Computed values

crystal	symmetry	method	formation energy [eV atom⁻¹]	expt.
yttrium dicarbide	C2/m	r²SCAN	-0.37	YC2 (I4/mmm): formation enthalpy -105 kJ/mol (298 K, solid-state galvanic cell)